reactant complex of the gas-phase reaction Hf(CH3O)3Cp + Si(NH2)4 → Hf(CH3O)3(NH2) + Si(NH2)3(cyclo[CHCHCHCHCH]), singlet; second reactant: a molecular model of an amino group; surface modeled: silicon nitride | ωB97X-D3(BJ) | interatomic distance R(Hf-C) for the bond cleaved during the reaction 2.54 Å | Mayer bond order (MBO) of the Hf–C bond cleaved during the reaction 1.59 | interatomic distance R(Si-N) for the bond cleaved during the reaction 1.77 Å | Mayer bond order (MBO) of the Si–N bond cleaved during the reaction 1.02 | separation of the hafnium and nitrogen atoms between which the reaction forms a bond 2.41 Å | MBO(Hf–N) for the bond formed during the reaction 0.36
a-SiO₂ slab with 4.1 surface OH per nm², inhibitor layer of p-toluidine (bound by toluidine + OH* → C7H8N* + H2O), 1.45 nm² cell | HSE06-D3(BJ)//r²SCAN+rVV10 (remark: r2SCAN+rVV10 missed its lab check on layers' densities and losses; one patch of a glass that a learned potential made; the slab has a lower form; this layer may not form) | incremental reaction energy per molecule from 0 to 0.7 molecules per nm² -0.11 eV | incremental reaction energy per molecule from 0.7 to 1.4 molecules per nm² -0.02 eV | incremental reaction energy per molecule from 1.4 to 2.1 molecules per nm² -0.04 eV | incremental reaction energy per molecule from 2.1 to 2.8 molecules per nm² 0.12 eV
the gas-phase reaction AlF3(thf) → AlF3 + THF, thf: tetrahydrofuran | a collision-limit estimate on ωB97M(2)//PBE0-D3(BJ) (remark: not checked against measurements) | log10 of the upper limit to the high-pressure-limit rate constant (s⁻¹) at 200 °C 0.1 | log10 of the upper limit to the high-pressure-limit rate constant (s⁻¹) at 300 °C 3.1 | log10 of the upper limit to the high-pressure-limit rate constant (s⁻¹) at 400 °C 5.3
gaseous Ag(allyl), name: (allyl)silver | binary-encounter-Bethe (BEB) theory on Hartree-Fock orbitals with an ωB97M-V threshold (remark: not checked against measurements; Hartree-Fock's electronic state may differ from DFT's) | Maxwell-averaged electron ionisation rate coefficient ⟨σv⟩ at T_e = 2 eV 8.5e-16 m³/s | Maxwell-averaged electron ionisation rate coefficient ⟨σv⟩ at T_e = 3 eV 4.6e-15 m³/s | Maxwell-averaged electron ionisation rate coefficient ⟨σv⟩ at T_e = 5 eV 2.3e-14 m³/s | Maxwell-averaged electron ionisation rate coefficient ⟨σv⟩ at T_e = 10 eV 1e-13 m³/s
Ca4Ni4Ge3 (Cmcm), r2SCAN structure, axes a < b < c | PBEsol + Boltzmann transport with a constant relaxation time (remark: the same calculation in r2SCAN missed its lab check on Hall coefficients for a constant mean free path; so anisotropic that a polycrystal's value can lie far from the mean) | low-field Hall coefficient R_0 for H ∥ a at T = 295 K -12.8 ×10⁻¹⁰ m³/C | 295 K ordinary Hall coeff. (low field, B along b, − for electrons, + for holes) 1.56 ×10⁻¹⁰ m³/C | weak-field ordinary Hall constant at 295 K for a c-axis field (positive if hole-like) 1.04 ×10⁻¹⁰ m³/C | ordinary R_H at 295 K (low-field limit, directional average, negative if electron-like) -3.40 ×10⁻¹⁰ m³/C
gas-phase dissociative electron attachment e⁻ + La(iPrCp) → La + iPrCp⁻ | PBE0-D3(BJ)//ωB97X-D3(BJ) (remark: not checked against measurements; a ground state's spin is unsure; an atom's spin-orbit lowering may be too small) | thermodynamic threshold energy at 0 K 2.38 eV
H₂* + O* → OH* + H* over Ru(0001) at an O precoverage of 11.8 per nm², 1.02 nm² cell | harmonic transition-state theory on RPBE//rev-vdW-DF2 | log10 k_b (s⁻¹ per site, unit coverages) at 300 °C -0.7
ionization of [Pb(C₃H₄N₂)(H₂O)₃]²⁺ in water to H⁺ and the conjugate base [Pb(C₃H₄N₂)(OH)(H₂O)₂]⁺, ligand, in any protonation state: imidazole | ωB97M-V/C-PCM//B3LYP-D4 with no outer waters and a literature proton hydration energy (remark: the same calculation in ωB97M-V/SMD missed its lab check) | acid dissociation constant (pKa) at 25 °C 1.0
a-InZnO (In:Zn = 1:1), O atom (bonded to 3 In and 1 Zn at 1.94 to 2.21 Å), defect-free, quenched sample 4 | LAK on r²SCAN geometries (remark: such values missed their lab check; a learned potential made the glass) | C_Q (e²qQ/h) of ¹⁷O -2.29 MHz
thermal ALD of TiAl on Al-terminated γ-TiAl(110) from TiBr4, then Al(C2H5)3, doses: 10 Pa for 2 s then 100 Pa for 10 s, with 5 s purges | a mean-field microkinetic model on optB88-vdW//rev-vdW-DF2 (worse than guessing on published processes) (remark: this model missed its lab check; saturation is unsure, as dense layers rebuild the surface; self-limited growth, with solid TiC favoured; the outcome rests on a by-product's vapour pressure, which is very unsure) | net Al loading per cycle at T = 200 °C 0.44 atoms/nm² | net Ti loading per cycle at T = 200 °C 0.42 atoms/nm²
a-HfO₂ on monolayer WSe₂, Se atom (bonded to 3 W at 2.52 to 2.56 Å; 3.0 Å from the defect's centre; 1.8 Å into the monolayer WSe2 from the interface) at a Se vacancy (charge -2; 1.6 Å into the monolayer WSe2 from the interface) in a stack | PBEsol ΔSCF on HSE06+D3(BJ) geometries (remark: atoms' shifts narrowly missed their lab check; one small model of the interface) | core-level Se 3d binding-energy shift (relative to the mean line inside the monolayer WSe2 without the defect) -0.67 eV | initial-state part of the Se 3d shift (relative to the mean line inside the monolayer WSe2 without the defect) -0.68 eV | final-state (screening) part of the Se 3d shift (relative to the mean line inside the monolayer WSe2 without the defect) 0.01 eV
gas-phase reaction VO(NEt2)3 → VO(NEt2)2 + NEt2 | a collision-limit estimate on ωB97M(2)//PBE0-D3(BJ) (remark: not checked against measurements) | log10 of the upper limit to the high-pressure-limit rate constant (s⁻¹) at 200 °C -13.7 | log10 of the upper limit to the high-pressure-limit rate constant (s⁻¹) at 300 °C -7.6 | log10 of the upper limit to the high-pressure-limit rate constant (s⁻¹) at 400 °C -3.3
elementary step SiH₂Cl₂* → SiHCl₂* + H* on the Si-terminated (011) surface of PtSi (axes b < a < c) | harmonic transition-state theory on RPBE//rev-vdW-DF2 | log10 k_b (s⁻¹ per site, unit coverages) at 300 °C -1.1 | log10 of the reaction probability per incident gas molecule at 300 °C -8.3
polar dissociation of an isolated C₂F₃Cl molecule to C₂F₃⁺ and Cl⁻ by electron impact, parent molecule: chlorotrifluoroethylene | B2GP-PLYP-D3(BJ)//ωB97X-D3(BJ) (remark: not checked against measurements; a ground state's spin is unsure) | thermodynamic threshold energy at 0 K 10.52 eV
L12 scandium trialuminide (No. 221), Hf_{Al} | PBEsol (remark: not checked against measurements) | trace of the relaxation volume tensor 11.3 Å^3 | (dE_f/dε_∥)_min over orientations, (001) biaxial strain, tension positive -115 meV/% | biaxial strain coefficient of the defect formation energy ((001) plane, tensile positive), highest value over all orientations -76 meV/% | minimum ∂E_form/∂ε over orientations, uniaxial tension along [100] with lateral relaxation -63 meV/% | strain sensitivity of the defect formation energy under [100] uniaxial tensile stress, signed maximum over orientations -31 meV/%
tetragonal strontium titanate (No. 140), Cu_{Ti}, charge -1, spin 1, about C1 symmetry, nucleus: O with 2 Ti at 1.95 to 2.00 Å and 2 Sr at 2.68 to 2.69 Å, 5.84 Å from the atom with the most spin, mean of 2 alike | DD-PBE0 on HSE06 geometries (remark: some of the distortion may be the host's own) | a_iso(¹⁷O) -2.43 MHz | ¹⁷O dipolar hyperfine coupling T (A∥ = a_iso + 2T) -0.99 MHz | oxygen-17 quadrupole coupling constant (QCC) -1.26 MHz | Voronoi spin population of the atom 0.011 electrons
bcc Mo(110)/O (44.5 atoms/nm²)/bcc Mo(110) interface, listed from the bottom up, close-packed rows parallel | r²SCAN + Landauer transport (remark: this method missed its lab check on sharp joins of pure metals; an idealized interface; a lower structure may exist) | area-specific resistance 12.3 fΩ m² | electron reflection coefficient R (mean) 93.4 % | G/A (Landauer) 0.07610 ×10¹⁵ S/m²
In-Ga-Zn oxide (amorphous, 3:1:1 metal atomic ratio), O atom (neighbours In at 2.13 Å (which has 6 O), Ga at 2.13 Å (5 O), In at 2.16 Å (6 O), In at 2.17 Å (6 O)), defect-free, quenched sample 1, 1 eV broadening, energy scale calibrated to ZnO's measured peak | r²SCAN with half a core hole (remark: not checked against measurements; a learned potential made the glass) | cross section at the 1st of 3 maxima in the O K-edge NEXAFS spectrum 0.96 Mb | O K-edge XAS intensity at the top of peak 2 of 3 (as a cross section) 0.99 Mb | O K-edge XAS peak height (absolute cross section, 3rd of 3 peaks) 0.90 Mb
Ge-doped wurtzite Al₀.₇₅Sc₀.₂₅N with Ge on 18.8% of cation sites and charge-compensating vacancies on 6.25% of cation sites, stress-free, one quasi-random Al24Sc12Ge9N48 cell | r²SCAN+rVV10 | mean net Bader charge of Al 2.50 e | mean net Bader charge of Ge 2.07 e | mean net Bader charge of Sc 1.90 e | mean net Bader charge of N -2.11 e
exchange reaction TaI₅(g) + SiH₂Cl₂(g) → TaClI₄(g) + SiH₂ClI(g) | PW6B95-D3(BJ)//ωB97X-D3(BJ) (remark: not checked against measurements) | activation enthalpy at 298 K relative to the separated reactants on the singlet surface 53.1 kJ mol⁻¹
gaseous W(CO)4(N2), name: tetracarbonyl(dinitrogen)tungsten | binary-encounter-Bethe (BEB) theory on Hartree-Fock orbitals with an ωB97M-V threshold (remark: not checked against measurements; its ionization threshold is unsure; Hartree-Fock's electronic state may differ from DFT's) | total electron-impact ionization cross section at 8 eV 0.0533 Å² | total electron-impact ionization cross section at 10 eV 1.13 Å² | total electron-impact ionization cross section at 12 eV 2.22 Å² | total electron-impact ionization cross section at 15 eV 3.56 Å² | total electron-impact ionization cross section at 20 eV 6.13 Å² | total electron-impact ionization cross section at 30 eV 11.7 Å²
all-amorphous ZrO₂-on-Al₂O₃ stack, Zr atom (bonded to 6 O at 1.98 to 2.23 Å; 2.8 Å from the defect's centre; 1.1 Å into the amorphous ZrO2 from the interface) at interstitial H (charge +1; at the interface) in a stack | HSE06 (remark: one small model of the interface) | ground-state intrinsic atomic orbital (IAO) charge on the zirconium atom 1.65 e
Ti-doped tetragonal ZrO₂ (P42/nmc) with 9.38% of the cation sites substituted, stress-free, one quasi-random Zr29Ti3O64 cell | r²SCAN+rVV10 (remark: not checked against measurements; the cell is held, and may deform if free) | ⟨ε_∞⟩ 5.18
bare Si(100), with buckled dimers (p(2×2)), C atom (bonded to H, 2 C and Ru; one of 9 alike) of intact adsorbed RuCp2, coverage 0.85 per nm² | r²SCAN on r²SCAN+rVV10 geometries (remark: partly dissociated, with a bond stretched by over 18%) | ground-state q_Bader(C) -0.12 e | final-state partial charge on C from Bader analysis, including the charge of the core hole -1.23 e | screening electrons gained by the adsorbate with the core hole (Bader count, which overstates charge transfer) 0.27 | difference between the highest and lowest initial-state C 1s shifts of like atoms 0.59 eV
tetragonal (P42/nmc) Hf0.5Zr0.5O2 with Al on 12.5% of the cation sites and W on 6.25% of the cation sites, stress-free, one quasi-random Hf13Zr13Al4W2O64 cell | HSE06 (remark: the same calculation in r2SCAN+rVV10 missed its lab check; the tetragonal cell is distorted, and is tetragonal only on average) | tr(ε^S)/3 (static, relative) 33.0 | smallest principal component of the clamped static dielectric tensor 18.0 | intermediate principal value of the clamped static dielectric tensor 30.3 | largest principal static dielectric constant at fixed strain 50.8
zircon-type ZrSiO₄, Va_{O}–Hᵢ pair, in its lowest form at each charge | HSE06 (remark: not checked against measurements) | (2−/3−) triple acceptor level above the valence band 6.18 eV | pressure coefficient of the (-2/-3) transition level relative to the valence band maximum 22 meV/GPa | rate of change with pressure of E_C − E_T for the (-2/-3) level 5 meV/GPa
first intermediate in the aqueous cleavage of the Si-O bond of Si(OH)2F-OSi(OH)3 (a cluster model of SiO2) by acid hydrolysis with H3O⁺, 3 further explicit waters, etchant at 1 mol/L, associative path; at this point: adduct | ωB97M-V/SMD//B3LYP-D4 | Wiberg bond index of the Si–O bond to the leaving group 0.68 | IAO atomic charge at the Si centre 1.95 e | q_IAO(leaving O) -1.02 e
gaseous WO⁻, quartet, anion of: tungsten monoxide | ωB97X-D3(BJ) | W–O distance 1.712 Å
gas-phase reaction Y(EtCp)3 + H2O → Y(EtCp)2(OH) + EtCpH | transition-state theory on ωB97M(2)//PBE0-D3(BJ) (remark: not checked against measurements; the saddle lies below the separated products; the barrier from the reactants' complex may be much higher) | log10 of the pseudo-first-order rate coefficient (s⁻¹) at 200 °C under 100 Pa of the co-reactant 0.4 | log10 of the pseudo-first-order rate coefficient (s⁻¹) at 300 °C under 100 Pa of the co-reactant 0.6 | log10 of the pseudo-first-order rate coefficient (s⁻¹) at 400 °C under 100 Pa of the co-reactant 0.8
gaseous VO(OMe)2, name: dimethoxooxovanadium | ωB97X-D3(BJ) | Hirshfeld charge on V 0.64 e | net Hirshfeld charge on the single-atom oxygen ligand of the central vanadium -0.35 e | Hirshfeld fragment charge of each methoxido ligand -0.14 e | unpaired spin population on vanadium from Hirshfeld analysis 1.03 | Hirshfeld spin population on the terminal O atom bonded to the central V -0.04 | net Hirshfeld spin per methoxy fragment 0.01
(0001) GaN capped with HfO₂, O atom (bonded to 3 Hf at 2.02 to 2.14 Å; 4.0 Å into the amorphous HfO2 from the interface at the Ga face (0001) of GaN) in a stack | HSE06 ΔSCF (remark: atoms' shifts narrowly missed their lab check; one small model of the interface) | O 1s binding energy shift relative to the average inside the amorphous HfO₂ 0.03 eV
tetragonal P4mm PbTiO₃(001) ferroelectric capacitor with Al(001) electrodes under short-circuit boundary conditions, 17 cation planes thick, ending in TiO2, fcc Al strained to fit the film, abrupt single-domain model | r²SCAN+rVV10 (remark: not checked against measurements; carriers spilled into the film in r2SCAN+rVV10, so barriers and fields reflect a pinned band edge, not the interface) | out-of-plane polarization at the film center normalized to the bulk value 93 %